First-principles data

When C₃IN [P2₁/m, #11] is calculated with LDA+SOC, the wavenumber of the lowest-lying optical phonon at the Brillouin zone centre (negative if imaginary) is 32.99 cm-1. We ran PBEsol on Rb₂HfCl₆ [P3̄m1, #164] and found that its E_f is -2.04 eV/atom.